Computed values

crystal  space group  system  method  remark  result
Ge  Fd3̄m, cubic  uniaxial strain εzz, z ⊥ (111), εxx = εyy = εxy = 0  r²SCAN  -  E_strain at tensile strain ε = 1.2% 1.7 meV/atom; E_strain at tensile strain ε = 3% 10.0 meV/atom; E_strain at tensile strain ε = 6% 37.2 meV/atom; E_strain at tensile strain ε = 9% 78.3 meV/atom; E_strain at tensile strain ε = 12% 129.8 meV/atom; E_strain at tensile strain ε = 15% 188.1 meV/atom
AlRu  Pm3̄m, cubic  uniaxial strain εzz, z ⊥ (111), εxx = εyy = εxy = 0  r²SCAN  run without spin, though a magnetic state lies lower at the highest stress  E_strain at tensile strain ε = 1.2% 2.2 meV/atom; E_strain at tensile strain ε = 3% 13.5 meV/atom; E_strain at tensile strain ε = 6% 49.5 meV/atom; E_strain at tensile strain ε = 9% 102.5 meV/atom; E_strain at tensile strain ε = 12% 167.6 meV/atom; E_strain at tensile strain ε = 15% 241.0 meV/atom
Ir  Fm-3m  in tension along [110], other stresses relaxed  r²SCAN  past the first instability in r2SCAN  E_strain at tensile strain ε = 8.8% 143.3 meV/atom; E_strain at tensile strain ε = 10% 175.1 meV/atom; E_strain at tensile strain ε = 11.2% 206.7 meV/atom; E_strain at tensile strain ε = 12.5% 237.2 meV/atom
NTa  Fm3̄m, cubic  under uniaxial tension along [111], all other stress components relaxed  r²SCAN  in r2SCAN the structure is unstable, or nearly so, even before it's strained  E_strain at tensile strain ε = 15% 83.5 meV/atom; E_strain at tensile strain ε = 17.5% 116.1 meV/atom; E_strain at tensile strain ε = 20% 160.1 meV/atom; E_strain at tensile strain ε = 22.5% 216.7 meV/atom; E_strain at tensile strain ε = 25% 286.3 meV/atom; E_strain at tensile strain ε = 27.5% 368.5 meV/atom
Si  Fd-3m  in biaxial tension in (111), equal strains in the plane, free along its normal  r²SCAN  -  strain energy Es at biaxial strain ε = 12% 323.5 meV/atom; strain energy Es at biaxial strain ε = 14% 418.4 meV/atom; strain energy Es at biaxial strain ε = 16% 518.8 meV/atom; strain energy Es at biaxial strain ε = 18% 623.0 meV/atom; strain energy Es at biaxial strain ε = 20% 729.1 meV/atom; strain energy Es at biaxial strain ε = 22% 835.8 meV/atom
AlN  P6₃mc, hexagonal  ordered alloy with Cd substituting for 1 of 8 Al atoms, wurtzite-type, uncharged Al₇CdN₈ cell in space group P3m1, [0001] tensile loading with all other stresses relaxed to zero  r²SCAN  -  E_strain at tensile strain ε = 13.8% 176.2 meV/atom
MoSi₂  I4/mmm, tetragonal  C11b-type, under negative hydrostatic pressure  r²SCAN  -  strain energy at 12% mean linear strain 778.5 meV/atom; strain energy at 14% mean linear strain 984.9 meV/atom
Cu  Fm-3m  in shear on (001) along [100], other stresses relaxed  r²SCAN  -  energy increase ΔE relative to the unsheared crystal at 12.2% shear strain 38.1 meV/atom